DFT results

r2SCAN run on tetragonal CoNi₂InB (P4/mmm) finished: imaginary part of the interband dielectric function at 3 eV = 7.3, imaginary part of the interband dielectric function at 5 eV = 10
r2SCAN run on hexagonal Hf₃Ni₂AuZn₃ (P6̄2m) finished: imaginary part of the interband dielectric function at 0.5 eV = 64, imaginary part of the interband dielectric function at 0.75 eV = 39, imaginary part of the interband dielectric function at 1 eV = 21, imaginary part of the interband dielectric function at 1.25 eV = 16, imaginary part of the interband dielectric function at 1.5 eV = 19, imaginary part of the interband dielectric function at 2 eV = 28
r2SCAN run on BaMg2Ag2Sn2 (R-3m) finished: imaginary part of the interband dielectric function at 0.5 eV = 4.7, imaginary part of the interband dielectric function at 0.75 eV = 5.8, imaginary part of the interband dielectric function at 1 eV = 8.8, imaginary part of the interband dielectric function at 1.25 eV = 12, imaginary part of the interband dielectric function at 1.5 eV = 16, imaginary part of the interband dielectric function at 2 eV = 16
r2SCAN run on monoclinic Sc₃Ni₂Zn₄ (C2/m) finished: imaginary part of the interband dielectric function at 3 eV = 12, imaginary part of the interband dielectric function at 5 eV = 7.4
r2SCAN run on cubic ScPdZn₃ (Pm3̄m) finished: imaginary part of the interband dielectric function at 3 eV = 9.0, imaginary part of the interband dielectric function at 5 eV = 7.8
r2SCAN run on tetragonal Hf₂ZrAl (P4/mmm) finished: imaginary part of the interband dielectric function at 0.5 eV = 62, imaginary part of the interband dielectric function at 0.75 eV = 59, imaginary part of the interband dielectric function at 1 eV = 55, imaginary part of the interband dielectric function at 1.25 eV = 41, imaginary part of the interband dielectric function at 1.5 eV = 31, imaginary part of the interband dielectric function at 2 eV = 26
r2SCAN run on monoclinic Nb₁₀Mo (C2/m) finished: imaginary part of the interband dielectric function at 3 eV = 19, imaginary part of the interband dielectric function at 5 eV = 20
r2SCAN run on Mg4NiPt3 (I4/mmm) finished: imaginary part of the interband dielectric function at 3 eV = 7.7, imaginary part of the interband dielectric function at 5 eV = 4.9
r²SCAN+rVV10 run on orthorhombic CuInZrTe₂Se (Cmcm) finished: imaginary part of the interband dielectric function at 3 eV = 15, imaginary part of the interband dielectric function at 5 eV = 8.4
r2SCAN run on cubic Ta₆VAl (Pm3̄) finished: imaginary part of the interband dielectric function at 0.5 eV = 102, imaginary part of the interband dielectric function at 0.75 eV = 71, imaginary part of the interband dielectric function at 1 eV = 61, imaginary part of the interband dielectric function at 1.25 eV = 48, imaginary part of the interband dielectric function at 1.5 eV = 40, imaginary part of the interband dielectric function at 2 eV = 27
r2SCAN run on tetragonal ZrPdCuSi₂ (I4̄m2) finished: imaginary part of the interband dielectric function at 3 eV = 13, imaginary part of the interband dielectric function at 5 eV = 10
r2SCAN run on hexagonal BaNi₃Cu₂ (P6/mmm) finished: imaginary part of the interband dielectric function at 3 eV = 13, imaginary part of the interband dielectric function at 5 eV = 5.4
r2SCAN run on hexagonal MgZr₄InN₂ (P6̄m2) finished: imaginary part of the interband dielectric function at 0.5 eV = 52, imaginary part of the interband dielectric function at 0.75 eV = 42, imaginary part of the interband dielectric function at 1 eV = 32, imaginary part of the interband dielectric function at 1.25 eV = 30, imaginary part of the interband dielectric function at 1.5 eV = 22, imaginary part of the interband dielectric function at 2 eV = 18
r2SCAN run on rhombohedral LaY₃Al₈ (R3m) finished: imaginary part of the interband dielectric function at 3 eV = 16, imaginary part of the interband dielectric function at 5 eV = 6.9
r2SCAN run on hexagonal NbNiSn (P6₃/mmc) finished: imaginary part of the interband dielectric function at 0.5 eV = 63, imaginary part of the interband dielectric function at 0.75 eV = 53, imaginary part of the interband dielectric function at 1 eV = 38, imaginary part of the interband dielectric function at 1.25 eV = 25, imaginary part of the interband dielectric function at 1.5 eV = 22, imaginary part of the interband dielectric function at 2 eV = 19
r2SCAN run on orthorhombic La₂GeN (Cmcm) finished: imaginary part of the interband dielectric function at 0.5 eV = 18, imaginary part of the interband dielectric function at 0.75 eV = 18, imaginary part of the interband dielectric function at 1 eV = 19, imaginary part of the interband dielectric function at 1.25 eV = 20, imaginary part of the interband dielectric function at 1.5 eV = 13, imaginary part of the interband dielectric function at 2 eV = 11
r2SCAN run on tetragonal V₂CoPtH (P4/mmm) finished: imaginary part of the interband dielectric function at 0.5 eV = 61, imaginary part of the interband dielectric function at 0.75 eV = 52, imaginary part of the interband dielectric function at 1 eV = 46, imaginary part of the interband dielectric function at 1.25 eV = 40, imaginary part of the interband dielectric function at 1.5 eV = 36, imaginary part of the interband dielectric function at 2 eV = 35
r2SCAN run on tetragonal Sr₂MgAg₄In₃ (P4̄m2) finished: imaginary part of the interband dielectric function at 3 eV = 5.3, imaginary part of the interband dielectric function at 5 eV = 3.9
r2SCAN run on orthorhombic CaCu₃Zn₂ (Cmcm) finished: imaginary part of the interband dielectric function at 3 eV = 5.7, imaginary part of the interband dielectric function at 5 eV = 4.4
r2SCAN run on rhombohedral SrCo₂Ga (R3̄m) finished: imaginary part of the interband dielectric function at 3 eV = 9.7, imaginary part of the interband dielectric function at 5 eV = 4.4
r2SCAN run on hexagonal Sc₅Ag₃ (P6₃/mcm) finished: imaginary part of the interband dielectric function at 3 eV = 8.6, imaginary part of the interband dielectric function at 5 eV = 4.5
r2SCAN run on La2Y3Ru2 (C2/m) finished: imaginary part of the interband dielectric function at 0.5 eV = 67, imaginary part of the interband dielectric function at 0.75 eV = 52, imaginary part of the interband dielectric function at 1 eV = 40, imaginary part of the interband dielectric function at 1.25 eV = 32, imaginary part of the interband dielectric function at 1.5 eV = 25, imaginary part of the interband dielectric function at 2 eV = 21
r²SCAN+rVV10 run on cubic Ba₃AlO (Pm3̄m) finished: imaginary part of the interband dielectric function at 3 eV = 4.8, imaginary part of the interband dielectric function at 5 eV = 2.6
r2SCAN run on hexagonal Mg₂MnNi₃ (P6₃/mmc) finished: imaginary part of the interband dielectric function at 0.5 eV = 70, imaginary part of the interband dielectric function at 0.75 eV = 49, imaginary part of the interband dielectric function at 1 eV = 33, imaginary part of the interband dielectric function at 1.25 eV = 29, imaginary part of the interband dielectric function at 1.5 eV = 26, imaginary part of the interband dielectric function at 2 eV = 19
r2SCAN run on orthorhombic Pd₅CuAu₆ (Cmmm) finished: imaginary part of the interband dielectric function at 0.5 eV = 28, imaginary part of the interband dielectric function at 0.75 eV = 41, imaginary part of the interband dielectric function at 1 eV = 41, imaginary part of the interband dielectric function at 1.25 eV = 32, imaginary part of the interband dielectric function at 1.5 eV = 25, imaginary part of the interband dielectric function at 2 eV = 15
r2SCAN run on oP10-iron tetraboride finished: imaginary part of the interband dielectric function at 3 eV = 15, imaginary part of the interband dielectric function at 5 eV = 11
r2SCAN run on CaZn2Al5 (Immm) finished: imaginary part of the interband dielectric function at 0.5 eV = 71, imaginary part of the interband dielectric function at 0.75 eV = 81, imaginary part of the interband dielectric function at 1 eV = 51, imaginary part of the interband dielectric function at 1.25 eV = 49, imaginary part of the interband dielectric function at 1.5 eV = 40, imaginary part of the interband dielectric function at 2 eV = 45
r2SCAN run on cubic Rh₂HfGa (Fm3̄m) finished: imaginary part of the interband dielectric function at 3 eV = 15, imaginary part of the interband dielectric function at 5 eV = 14
r2SCAN run on tetragonal AgAuZn₅ (P4/mmm) finished: imaginary part of the interband dielectric function at 3 eV = 7.2, imaginary part of the interband dielectric function at 5 eV = 2.5
r2SCAN run on orthorhombic Zr₂Rh₅Sb (Pbam) finished: imaginary part of the interband dielectric function at 0.5 eV = 44, imaginary part of the interband dielectric function at 0.75 eV = 35, imaginary part of the interband dielectric function at 1 eV = 34, imaginary part of the interband dielectric function at 1.25 eV = 33, imaginary part of the interband dielectric function at 1.5 eV = 32, imaginary part of the interband dielectric function at 2 eV = 29
r2SCAN run on hexagonal La₆CoGa₂ (P6̄2m) finished: imaginary part of the interband dielectric function at 0.5 eV = 98, imaginary part of the interband dielectric function at 0.75 eV = 85, imaginary part of the interband dielectric function at 1 eV = 55, imaginary part of the interband dielectric function at 1.25 eV = 39, imaginary part of the interband dielectric function at 1.5 eV = 30, imaginary part of the interband dielectric function at 2 eV = 24
r2SCAN run on tetragonal MoRh₄Pt₃ (I4/mmm) finished: imaginary part of the interband dielectric function at 3 eV = 21, imaginary part of the interband dielectric function at 5 eV = 4.9